Computed values

CCSD(T)//ωB97X-D3(BJ) predicts that the dissociative attachment process e + WOBr4 → O⁻ + WBr4 in the gas phase (remark: not checked against measurements; some of this molecule's thresholds have a large triples correction) has a thermochemical threshold at 0 K of 4.58 eV.
B2GP-PLYP-D3(BJ)//ωB97X-D3(BJ) gives the gas-phase EI fragmentation GeH(OH) + e⁻ → [Ge(OH)]⁺ + H + 2e⁻ (remark: not checked against measurements) a thermochemical threshold at 0 K of 9.60 eV.
r²SCAN-D4//ωB97X-D3(BJ) gives the gas-phase dissociative ionization e⁻ + NbF2Cl2 → NbF2Cl⁺ + Cl + 2 e⁻ (remark: not checked against measurements) a thermochemical threshold at 0 K of 12.41 eV.
B2GP-PLYP-D3(BJ)//ωB97X-D3(BJ) gives the dipolar dissociation (DD) channel e⁻ + MoHF → F⁻ + [MoH]⁺ + e⁻ (gas phase) (remark: not checked against measurements) a thermochemical threshold at 0 K of 9.25 eV.
r²SCAN-D4//ωB97X-D3(BJ) gives the gas-phase dissociative ionization e⁻ + SnMe2Br2 → SnMeBr2⁺ + CH3 + 2 e⁻ (remark: not checked against measurements) a thermochemical threshold at 0 K of 10.19 eV.
PBE0-D3(BJ)//ωB97X-D3(BJ) gives the gas-phase dissociative ionization e⁻ + HfCl3(OSiH3) → HfCl2(OSiH3)⁺ + Cl + 2 e⁻ (remark: not checked against measurements) a thermochemical threshold at 0 K of 12.48 eV.
B2GP-PLYP-D3(BJ)//ωB97X-D3(BJ) gives the gas-phase dissociative ionization e⁻ + RhCp(C4H6) → Rh(C4H6)⁺ + Cp + 2 e⁻ (ligand: butadiene) (remark: not checked against measurements) a thermochemical threshold at 0 K of 10.84 eV.
ωB97M-V//ωB97X-D3(BJ) predicts that the dipolar dissociation (DD) channel e⁻ + Ge(O)H → H⁻ + [GeO]⁺ + e⁻ (gas phase) (remark: not checked against measurements; unsure, as CCSD(T) disagrees) has a thermochemical threshold at 0 K of 10.54 eV.
r²SCAN-D4//ωB97X-D3(BJ) predicts that the dipolar dissociation (DD) channel e⁻ + SbBr2 → Br⁻ + [SbBr]⁺ + e⁻ (gas phase) (remark: not checked against measurements) has a thermochemical threshold at 0 K of 7.73 eV.
CCSD(T)//ωB97X-D3(BJ) gives the gas-phase dissociative ionization e⁻ + SnMe2(OMe) → SnMe(OMe) + CH3⁺ + 2 e⁻ (remark: not checked against measurements) a thermochemical threshold at 0 K of 11.01 eV.
ωB97M-V//ωB97X-D3(BJ) gives the gas-phase ion-pair formation e⁻ + Ge(allyl)Cl3 → Ge(allyl)Cl2⁺ + Cl⁻ + e⁻ (remark: not checked against measurements) a thermochemical threshold at 0 K of 7.89 eV.
r²SCAN-D4//ωB97X-D3(BJ) predicts that the gas-phase dissociative ionization e⁻ + P(tBu)Cl2 → PCl2 + tBu⁺ + 2 e⁻ (remark: not checked against measurements) has a thermochemical threshold at 0 K of 9.17 eV.
PBE0-D3(BJ)//ωB97X-D3(BJ) predicts that the gas-phase dissociative ionization e⁻ + SiH3(hfac) → SiH3 + hfac⁺ (rearranged) + 2 e⁻ (hfac: hexafluoroacetylacetonato) (remark: not checked against measurements) has a thermochemical threshold at 0 K of 13.99 eV.
ωB97M-V//ωB97X-D3(BJ) gives the dissociative attachment process e + CrBr3 → Br + CrBr2⁻ in the gas phase (remark: not checked against measurements) a thermochemical threshold at 0 K of -0.69 eV.
ωB97M-V//ωB97X-D3(BJ) predicts that the gas-phase dissociative electron attachment e⁻ + Ti(SiMe3)Cl3 → Ti(SiMe3)Cl2⁻ + Cl (remark: not checked against measurements) has a thermochemical threshold at 0 K of 2.37 eV.
B2GP-PLYP-D3(BJ)//ωB97X-D3(BJ) predicts that the electron-induced cleavage of a free GaH(OH) molecule into neutral GaH, the OH⁺ fragment ion and 2 outgoing electrons (remark: not checked against measurements) has a thermochemical threshold at 0 K of 15.90 eV.
ωB97M-V//ωB97X-D3(BJ) gives the gas-phase dissociative electron attachment e⁻ + SiF(OMe) → Si(OMe)⁻ + F (remark: not checked against measurements) a thermochemical threshold at 0 K of 6.22 eV.
B2GP-PLYP-D3(BJ)//ωB97X-D3(BJ) gives the gas-phase dissociative electron attachment e⁻ + TaCl5(NHMe2) → TaCl4(NHMe2)⁻ + Cl (remark: not checked against measurements) a thermochemical threshold at 0 K of 2.40 eV.
ωB97M-V//ωB97X-D3(BJ) gives the gas-phase dissociative electron attachment e⁻ + PtCp(OH) → Pt(OH)⁻ + Cp (remark: not checked against measurements) a thermochemical threshold at 0 K of 1.58 eV.
ωB97M-V//ωB97X-D3(BJ) gives the gas-phase electron-impact dissociative ionization GaH2(OH) + e⁻ → H⁺ + GaH(OH) + 2e⁻ (remark: not checked against measurements) a thermochemical threshold at 0 K of 16.79 eV.
ωB97M-V//ωB97X-D3(BJ) gives the gas-phase ion-pair formation e⁻ + WHCl5 → WCl5⁺ + H⁻ + e⁻ (remark: not checked against measurements) a thermochemical threshold at 0 K of 9.29 eV.
CCSD(T)//ωB97X-D3(BJ) predicts that the gas-phase electron-impact dissociative ionization BHBr + e⁻ → H⁺ + BBr + 2e⁻ (remark: not checked against measurements) has a thermochemical threshold at 0 K of 16.26 eV.
CCSD(T)//ωB97X-D3(BJ) gives the gas-phase dissociative ionization e⁻ + ScCl2(NHMe) → ScCl(NHMe)⁺ + Cl + 2 e⁻ (remark: not checked against measurements) a thermochemical threshold at 0 K of 11.65 eV.
PBE0-D3(BJ)//ωB97X-D3(BJ) predicts that the process CuO(g) + e⁻ → Cu⁺(g) + O(g) + 2e⁻ (remark: not checked against measurements) has a thermochemical threshold at 0 K of 10.69 eV.
ωB97M-V//ωB97X-D3(BJ) predicts that the gas-phase dissociative ionization e⁻ + GeCp(OH) → GeCp + OH⁺ + 2 e⁻ (remark: not checked against measurements) has a thermochemical threshold at 0 K of 17.31 eV.
r²SCAN-D4//ωB97X-D3(BJ) predicts that the gas-phase dissociative electron attachment e⁻ + Ni(CO)3(SMe2) → Ni(CO)2(SMe2)⁻ + CO (remark: not checked against measurements; the double hybrid and the other functionals disagree) has a thermochemical threshold at 0 K of 0.87 eV.
r²SCAN-D4//ωB97X-D3(BJ) gives the gas-phase dissociative electron attachment e⁻ + SiH2(OH)2 → SiH(OH)2 + H⁻ (remark: not checked against measurements) a thermochemical threshold at 0 K of 3.12 eV.
PBE0-D3(BJ)//ωB97X-D3(BJ) gives the electron-induced cleavage of a free SiH2(OH)2 molecule into neutral SiH2(OH), the OH⁺ fragment ion and 2 outgoing electrons (remark: not checked against measurements) a thermochemical threshold at 0 K of 18.31 eV.
r²SCAN-D4//ωB97X-D3(BJ) predicts that the gas-phase dissociative ionization e⁻ + AgCl(C2H4) → AgCl⁺ + C2H4 + 2 e⁻ (remark: not checked against measurements) has a thermochemical threshold at 0 K of 11.30 eV.
ωB97M-V//ωB97X-D3(BJ) gives the gas-phase dissociative electron attachment e⁻ + Hf(OiPr)3 → Hf(OiPr)2⁻ + OiPr (remark: not checked against measurements) a thermochemical threshold at 0 K of 4.71 eV.
PBE0-D3(BJ)//ωB97X-D3(BJ) predicts that the dissociative attachment process e + Hf(SiH3)Cl3 → Cl⁻ + Hf(SiH3)Cl2 in the gas phase (remark: not checked against measurements) has a thermochemical threshold at 0 K of 1.87 eV.
CCSD(T)//ωB97X-D3(BJ) predicts that the dissociative attachment process e + MoHF2 → F⁻ + MoHF in the gas phase (remark: not checked against measurements) has a thermochemical threshold at 0 K of 2.02 eV.